Simulation summary

Q: What does r²SCAN molecular dynamics give for one impact of a neutral 25 eV Ar atom on bare Si(100)-p(2×2) surface with asymmetric dimers (incidence angle 75° to the normal, impact parameters 1.56 Å (Si, at the top) and 1.55 Å (Si, 0.7 Å below the top), 0 K, depth zero at the highest host atom, positive inward, negative outward) (remark: one trajectory, not a mean)?
A: The kinetic energy carried by the projectile 1.2 fs into the trajectory is 25.00 eV, the kinetic energy carried by the projectile 7.1 fs into the trajectory is 25.00 eV, the kinetic energy carried by the projectile 13 fs into the trajectory is 25.01 eV, the kinetic energy carried by the projectile 18.9 fs into the trajectory is 25.05 eV, the kinetic energy carried by the projectile 24.8 fs into the trajectory is 25.06 eV and the kinetic energy carried by the projectile 30.7 fs into the trajectory is 25.00 eV.

Task: estimate the r²SCAN molecular dynamics result for one impact of a neutral 50 eV Ar atom on Mo(110) with 0.5 ML O in threefold hollows, (2×1) (incident at 30° from the normal, on a line that passes 0.18 Å from Mo at the top and 1.82 Å from O 1.1 Å above the top, slab at 0 K, depths below the host's highest atom, negative above it) (remark: one trajectory, not a mean).
Answer: kinetic energy carried by the projectile 0.8 fs into the trajectory 50.02 eV, kinetic energy carried by the projectile 5 fs into the trajectory 49.98 eV, kinetic energy carried by the projectile 9.2 fs into the trajectory 49.89 eV, kinetic energy carried by the projectile 13.4 fs into the trajectory 49.42 eV, kinetic energy carried by the projectile 17.6 fs into the trajectory 46.93 eV and kinetic energy carried by the projectile 22.8 fs into the trajectory 21.23 eV

Task: estimate the r²SCAN molecular dynamics result for one impact of a neutral 25 eV Xe atom on clean (110)-oriented tungsten surface (θ_i = 0° from the normal, aim point 0.1 Å off the topmost W, impact parameter b = 0.10 Å (top W) and 1.48 Å (W, 2.1 Å deep), T_slab = 0 K, depth = 0 at the topmost host atom, positive downward) (remark: one trajectory, not a mean).
Answer: kinetic energy carried by the projectile 76.6 fs into the trajectory 1.61 eV, kinetic energy carried by the projectile 111.5 fs into the trajectory 2.39 eV, kinetic energy carried by the projectile 147.4 fs into the trajectory 2.61 eV and kinetic energy carried by the projectile 183.4 fs into the trajectory 2.62 eV

Q: What does r²SCAN molecular dynamics give for one impact of a neutral 15 eV Ar atom on WS2 (monolayer) (along the surface normal, aimed 0.1 Å off the outermost atom (S), line of flight 0.10 Å from S at the top and 1.73 Å from W 1.6 Å down from the top, substrate at 0 K, depths positive below the host's highest atom, negative above) (remark: one trajectory, not a mean)?
A: The kinetic energy carried by the projectile 81.5 fs into the trajectory is 3.01 eV, the kinetic energy carried by the projectile 96.8 fs into the trajectory is 4.46 eV and the kinetic energy carried by the projectile 110.6 fs into the trajectory is 4.64 eV.

Task: estimate the r²SCAN molecular dynamics result for one impact of a neutral 5 eV O atom on Si3N4 (amorphous, with F and NH, rearranged) (θ = 0°, impact point 0.1 Å from the uppermost Si atom, impact parameter 0.69 Å to an F at +0.6 Å and 0.10 Å to an Si at −0.8 Å relative to the top, T_s = 0 K, at the instant of maximum projectile force) (remark: the total energy wasn't well conserved; one trajectory, not a mean; a learned potential made the glass).
Answer: kinetic energy of the projectile 0.95 eV

Task: estimate the r²SCAN molecular dynamics result for one impact of a neutral 25 eV Ne atom on fluorinated monoclinic HfO2(-111) at a coverage of 18.3 F nm⁻² (perpendicular incidence, target point 0.1 Å from the highest Hf, line 0.54 Å from F lying 1.8 Å above the top and 0.10 Å from Hf lying at the top, substrate at 0 K, depth zero at the host's highest atom and negative above it) (remark: one trajectory, not a mean).
Answer: kinetic energy carried by the projectile 0.8 fs into the trajectory 24.99 eV, kinetic energy carried by the projectile 5 fs into the trajectory 24.77 eV, kinetic energy carried by the projectile 9.3 fs into the trajectory 21.21 eV, kinetic energy carried by the projectile 13.5 fs into the trajectory 8.51 eV, kinetic energy carried by the projectile 16 fs into the trajectory 5.82 eV and kinetic energy carried by the projectile 24.8 fs into the trajectory 6.04 eV